Computed values

PBEsol run on SrCuNiAs2 [I-4m2], (100)-oriented surface, d_slab = 4.1 Å finished: mean distance to the nearest neighbour = 2.456 Å, distance between the film's outermost nuclei = 3.054 Å, shortest distance between two atoms = 2.320 Å
PBEsol run on ZrP2 [Pnma], (010) surface, 3.5 Å film finished: mean distance to the nearest neighbour = 2.330 Å, distance between the film's outermost nuclei = 2.067 Å, shortest distance between two atoms = 2.210 Å